Relaxed structures from a DFT study of C on P's site next to O on P's site in InP (F-43m)

They can include metastable forms, forms that only their symmetry keeps from distorting, and reference structures, such as a clean host or a free molecule. Many lattices were held, and may come from another functional. Learned potentials proposed many of the starting structures, and made any amorphous part.

A supercell with the defect (1 C, 108 In, 1 O and 106 P atoms), relaxed in r2SCAN:
216
Lattice="0 0 17.7201 0 17.7203 0 -17.7203 0 0" pbc="T T T"
In -17.718 0.003 0
In -11.816 0.011 0.003
In -5.892 0.01 0.013
In -14.774 2.963 0.008
In -8.851 2.968 0.013
In -11.82 5.916 0.008
In -0.014 5.954 0.038
In -2.907 8.847 0.037
In -14.746 8.882 0.016
In -17.698 11.833 0.017
In -11.838 11.815 0.025
In -5.898 11.807 0.008
In -14.765 14.742 0.027
In -8.849 14.765 0.002
In -2.944 14.76 0.007
In -2.94 3.011 0.06
In -5.849 5.919 0.059
P -16.247 1.481 1.484
P -10.336 1.487 1.487
P -4.415 1.491 1.494
P -13.308 4.447 1.486
P -7.37 4.445 1.494
P -16.26 7.429 1.53
P -10.337 7.391 1.476
P -7.38 10.333 1.483
P -1.43 10.319 1.529
P -13.335 10.374 1.524
P -16.206 13.245 1.526
P -10.332 13.289 1.48
P -4.412 13.272 1.486
P -13.292 16.249 1.481
P -7.373 16.244 1.486
P -1.47 16.242 1.477
P -1.476 4.521 1.574
P -4.339 7.383 1.573
In -11.833 8.869 2.934
In -17.713 14.746 2.936
In -17.717 2.961 2.959
In -11.828 2.966 2.954
In -5.886 2.974 2.969
In -14.76 5.938 2.974
In -8.868 5.915 2.961
In -5.898 8.865 2.957
In -17.362 9.217 2.984
In -8.865 11.805 2.964
In -2.921 11.819 2.974
In -11.842 14.738 2.957
In -5.894 14.752 2.954
In -14.777 17.716 2.965
In -8.867 17.713 2.965
In -2.947 17.711 2.961
In -14.909 11.671 3.139
In -2.842 6.018 3.173
P -13.33 1.513 4.433
P -7.377 1.482 4.435
P -1.479 1.481 4.433
P -16.332 4.524 4.427
P -10.361 4.451 4.434
P -13.333 7.45 4.44
P -7.378 7.381 4.432
P -4.336 10.247 4.427
P -10.355 10.337 4.428
C -16.214 10.366 4.44
P -1.41 13.246 4.442
P -13.327 13.253 4.426
P -7.347 13.25 4.433
P -16.244 16.225 4.428
P -10.354 16.226 4.434
P -4.409 16.218 4.435
P -4.408 4.452 4.468
O -1.672 7.185 4.638
In -14.937 9.046 5.707
In -17.533 11.643 5.708
In -0.199 6.022 5.812
In -2.837 8.658 5.811
In -11.842 0.012 5.892
In -2.977 2.92 5.929
In -14.828 3.012 5.892
In -8.886 2.953 5.901
In -5.94 5.883 5.93
In -11.851 5.952 5.891
In -8.872 8.86 5.89
In -11.838 11.807 5.917
In -5.847 11.751 5.892
In -14.773 14.742 5.917
In -8.848 14.739 5.893
In -2.907 14.729 5.891
In -5.907 17.694 5.901
In 0 17.708 5.891
P -16.312 7.444 7.228
P -1.417 10.267 7.227
P -13.353 10.313 7.327
P -16.268 13.229 7.327
P -4.449 1.449 7.402
P -16.263 1.491 7.363
P -10.359 1.475 7.381
P -7.412 4.41 7.401
P -13.316 4.455 7.36
P -1.514 4.454 7.355
P -4.406 7.346 7.354
P -10.347 7.391 7.376
P -7.369 10.317 7.363
P -10.334 13.277 7.376
P -4.405 13.265 7.36
P -13.303 16.246 7.376
P -7.385 16.222 7.381
P -1.47 16.233 7.376
In -14.786 0.011 8.841
In -11.843 2.971 8.843
In -0.012 2.981 8.831
In -14.84 5.958 8.757
In -5.879 8.848 8.831
In -11.858 8.868 8.818
In -0.003 8.858 8.817
In -2.902 11.74 8.756
In -14.765 11.816 8.829
In -8.849 11.795 8.841
In -17.713 14.722 8.819
In -5.89 14.738 8.843
In -11.812 14.769 8.842
In -5.928 2.932 8.876
In -8.886 5.91 8.862
In -2.98 5.88 8.885
In -8.871 17.71 8.85
In -2.95 17.695 8.862
P -13.312 1.488 10.326
P -1.482 1.49 10.315
P -10.361 4.432 10.339
P -16.253 4.463 10.296
P -13.333 7.379 10.287
P -7.37 7.378 10.314
P -1.477 7.383 10.309
P -16.249 10.331 10.304
P -10.348 10.322 10.305
P -4.397 10.328 10.296
P -1.482 13.247 10.287
P -13.291 13.289 10.317
P -7.372 13.269 10.326
P -16.258 16.232 10.305
P -10.342 16.239 10.337
P -4.429 16.219 10.339
P -7.402 1.458 10.353
P -4.451 4.409 10.359
In -11.827 0.011 11.801
In -0.003 0.003 11.79
In -2.955 2.938 11.827
In -14.786 2.98 11.793
In -8.878 2.956 11.82
In -11.846 5.925 11.796
In -5.922 5.904 11.827
In -0.009 5.918 11.797
In -14.776 8.865 11.788
In -8.857 8.857 11.79
In -2.943 8.853 11.797
In -17.716 11.805 11.788
In -11.807 11.814 11.789
In -5.88 11.795 11.793
In -2.935 14.735 11.796
In -14.767 14.773 11.789
In -8.85 14.755 11.8
In -5.905 17.703 11.821
P -16.256 1.492 13.282
P -10.35 1.477 13.297
P -4.432 1.468 13.307
P -13.313 4.448 13.29
P -7.392 4.427 13.307
P -1.473 4.434 13.285
P -16.247 7.39 13.278
P -10.335 7.383 13.282
P -4.426 7.387 13.285
P -13.291 10.337 13.267
P -7.368 10.324 13.281
P -1.47 10.333 13.278
P -16.243 13.29 13.267
P -10.332 13.283 13.282
P -4.412 13.268 13.29
P -13.298 16.249 13.283
P -7.384 16.231 13.297
P -1.477 16.245 13.283
In -14.777 0.008 14.764
In -8.857 0.004 14.771
In -2.936 0.013 14.79
In -17.715 2.976 14.782
In -11.824 2.973 14.763
In -5.897 2.963 14.788
In -14.785 5.925 14.778
In -8.848 5.923 14.79
In -2.943 5.917 14.763
In -17.7 8.881 14.761
In -11.812 8.872 14.757
In -5.884 8.865 14.781
In -14.761 11.82 14.751
In -8.852 11.805 14.762
In -2.935 11.796 14.778
In -17.707 14.769 14.757
In -11.807 14.773 14.756
In -5.887 14.758 14.763
P -13.298 1.49 16.243
P -13.292 7.396 16.246
P -1.462 7.399 16.234
P -16.231 10.349 16.248
P -13.286 13.295 16.237
P -7.37 13.283 16.243
P -1.464 13.288 16.246
P -10.335 16.246 16.248
P -7.379 1.481 16.256
P -1.477 1.517 16.279
P -10.339 4.439 16.252
P -4.411 4.449 16.261
P -16.259 4.462 16.279
P -7.343 7.383 16.277
P -10.345 10.345 16.253
P -4.398 10.322 16.279
P -16.236 16.235 16.256
P -4.421 16.242 16.252
In -8.857 8.863 17.717
